Calculated properties

formula & system & theory & remark & harmonic wavenumber [cm-1] & harmonic wavenumber with D in place of H [cm-1] \\
\hline
amorphous SiO$_{2}$ surface model (OH coverage = 4.1 nm⁻²) & band of the O-H stretch of hydrogen-bonded OH bonded to Si (the lower in wavenumber of 2 such; one mode per cell) at the reacting site before the step O-H* + SiMe3(NC4H8) → O-SiMe2(NC4H8)* + CH4, slab model with a cell area of 1.5 nm² & r2SCAN+rVV10 & such values missed their lab check in r2SCAN+rVV10; one small patch, and a learned potential made the glass & 3516 & 2565 \\